First-principles data

r2SCAN meta-GGA gives S substituting for Se (S_Se) (site 2 of 2) in monoclinic ordered Mg0.5Cd0.5Se0.75Te0.25 in C2, no. 5 (substituted fraction x = 1/12) a lattice constant a of 13.69 Å, a lattice constant b of 6.140 Å, a lattice constant c of 6.138 Å, a mean distance from the doped site to its 4 nearest neighbours of 2.537 Å and a change in volume per atom of -0.844 %.
r2SCAN meta-GGA predicts that trigonal Nb2Ta6Ti in P-3m1, no. 164 has a volume of 17.9 Å³/atom.
r2SCAN+SOC predicts that a neutral Au monovacancy (V_Au) in cubic AuCu4Zr in F-43m, no. 216 (pure-element reservoirs, 24-atom supercell) has a formation energy of 2.79 eV.
DFT-LDA gives a sheet of trigonal Ca2I6Pb in P-31m, no. 162 (number of layers: 3) a cleavage energy of 0.18 J/m2.
MACE-MPA-0 (machine-learned potential) predicts that the (110) face of tetragonal Al5CuIrNi3 in P4mm, no. 99 (6.2 Å thick film) has a surface energy of 1.46 J/m2.
HSE06 hybrid DFT predicts that wadsleyite (Mg2O4Si) has a calculated widest gap near the Fermi level of 6.644 eV and a calculated gap between filled and empty levels of 6.644 eV. In the lab, Mg2O4Si (forsterite, Pnma) shows an optical gap of 7.5 eV (single crystal, onset of absorption, possibly excitonic, band gap may be higher, optical transmission).
PET-OMAD-S+D3(BJ) (machine-learned potential) gives monoclinic Ga3In3SeTe5 in Cm, no. 8 a volume of 28.9 Å³/atom.
DFT (PBEsol) gives monoclinic Co3Fe2Pt4 in C2/m, no. 12 a density of states within about 0.2 eV of the Fermi level of 0.923 states/eV per atom, a spin polarisation near the Fermi level of -49.88 % and a largest spin moment on one atom of 2.928 μB.
DFT (PBEsol) gives tetragonal PdW2 in P4/nmm, no. 129 a density of states within about 0.4 eV of the Fermi level of 0.805 states/eV per atom, a shear modulus (Hill average) of 88.67 GPa, a Young's modulus (Hill average) of 241.4 GPa, an elastic constant C11 of 362.5 GPa, an elastic constant C12 of 291.4 GPa and an elastic constant C13 of 222.8 GPa.
HSE06+D3 predicts that monoclinic ordered BiSe0.75S1.25 in Cm, no. 8 has a density of 6.652 g/cm³, a mean distance to the nearest neighbour of 2.476 Å, a lattice constant a of 16.14 Å, a lattice constant b of 4.070 Å, a lattice constant c of 11.80 Å and a β of the conventional cell of 127.4 °.
HSE03 predicts that a sheet of Mn2CoO6 in P-31m (2 layers) (remark: doubtful) has a magnetic moment of 0.56 μB/atom.
BEEF-vdW gives the (10-10) surface of Cu11Al in P-62m (7.6 Å film) a work function of 4.61 eV.
HSE06 hybrid DFT predicts that the (010) face of monoclinic MoN3Y in P21/m, no. 11 (3.6 Å thick film) has a calculated smallest direct gap of 2.568 eV.
optPBE-vdW gives Hf12Te3S in P1 a formation energy of -0.38 eV/atom.
HSE06 hybrid DFT predicts that the (10-10) face of trigonal F6Li2Nb in P-31m, no. 162 (8.6 Å thick film) has a calculated band gap of 0.00 eV.
HSE06 hybrid DFT gives a neutral Au monovacancy (V_Au) (13-fold site) in triclinic Al2Au8Mg in P-1, no. 2 (pure-element reservoirs, 33-atom supercell) (remark: doubtful: it includes the strain energy of another functional's geometry) a formation energy of 0.70 eV.
PET-MAD-S 1.6 (machine-learned potential) predicts that a neutral Ga-on-In antisite (site 1 of 3) in In5Ga2As7 in I-4m2 (28-atom cell, from the pure elements) has a formation energy of -0.07 eV.
r2SCAN+SOC gives the (110) face of cubic IrRhSnZn in F-43m, no. 216 (8.8 Å thick film) a work function of 4.87 eV.
r2SCAN meta-GGA gives orthorhombic ordered AlP0.5Sb0.5 in Pmn21, no. 31 a density of 3.488 g/cm³, a mean distance to the nearest neighbour of 2.447 Å, a lattice constant a of 4.099 Å, a lattice constant b of 7.139 Å, a lattice constant c of 6.726 Å and a mean distance from Al to its 4 nearest neighbours of 2.527 Å.
r2SCAN+rVV10 predicts that the (100) face of tetragonal GeTiY in I4/mmm, no. 139 (8.0 Å thick film) has a magnetic moment of 0.63 μB/atom.
PBEsol+D3(BJ) gives a neutral S interstitial (S_i) in trigonal BeCdSSe in P3m1, no. 156 (pure-element reservoirs, 36-atom supercell) (remark: doubtful: it includes the strain energy of another functional's geometry) a formation energy of -0.49 eV.
SevenNet-l3i5 (machine-learned potential) gives the (11-20) face of rhombohedral Co3Zn in R-3m, no. 166 (5.0 Å thick film) a surface energy of 2.13 J/m2.
DFT (PBEsol) predicts that O substituting for N (O_N) in tetragonal CCaNNi in P4/nmm, no. 129 (substituted fraction x = 1/8) has a substitution energy of -1.95 eV.
HSE06 hybrid DFT gives Cl substituting for S (Cl_S) (site 2 of 3) in rhombohedral ordered CdS0.75Te0.25 in R3m, no. 160 (substituted fraction x = 1/12) a substitution energy of 0.64 eV.
DFT (PBEsol) gives the (10-10) face of rhombohedral AuRh4Ti3 in R-3m, no. 166 (6.3 Å thick film) a work function of 4.19 eV.
DFT (PBEsol) gives the (10-10) face of hexagonal AsCrRh in P-62m, no. 189 (16.6 Å thick film) (remark: not the ground state) a work function of 4.45 eV.
r2SCAN meta-GGA gives a neutral Te monovacancy (V_Te) (site 2 of 2) in monoclinic HgPb5Te6 in C2/m, no. 12 (pure-element reservoirs, 36-atom supercell) (remark: doubtful: the cell's symmetry or starting geometry may have kept it from a lower structure) a formation energy of 1.36 eV.
DFT (PBEsol) gives the (001) face of monoclinic IrNa2O4 in C2/m, no. 12 (10.4 Å thick film) a calculated band gap of 0.00 eV.
r2SCAN meta-GGA predicts that hexagonal GeRuTa in P-6m2, no. 187 has a density of states within about 0.4 eV of the Fermi level of 0.485 states/eV per atom.
r2SCAN meta-GGA gives Sb substituting for Se (Sb_Se) in a sheet of In2S2Se (Sb doping level: 25%) (remark: doubtful) a work function of 6.11 eV.
r2SCAN+D3(BJ) predicts that a sheet of monoclinic AsSe2 in C2, no. 5 (number of layers: 2) (remark: doubtful) has an electron effective mass of 1.69 m_e.
r2SCAN+D3(BJ) gives monoclinic As3Ga5N2 in C2, no. 5 a calculated widest gap near the Fermi level of 0.690 eV and a calculated gap between filled and empty levels of 0.690 eV.